DFT results

## ruthenium sulfide (RuS$_2$) (P6$_3$/mmc, No. 194)
rev-vdW-DF2 results
calculated electronic band gap: 0.00 eV
experiment: RuS2 (pyrite, Pa-3): band gap 1.3 eV (indirect, approximate, optical absorption)

## Ti$_2$Cr$_3$ intermetallic (I4/mmm, No. 139)
MS-B86bl results
calculated electronic band gap: 0.00 eV

## copper hafnium phosphide (Cu$_2$HfP$_2$) (P$\bar{3}$m1, No. 164)
hybrid DFT (HSE06) results
calculated electronic band gap: 0.00 eV

## PtPd$_2$La$_3$Li$_3$Si$_3$ (Imm2, No. 44)
hybrid DFT (HSE06) results
calculated electronic band gap: 0.45 eV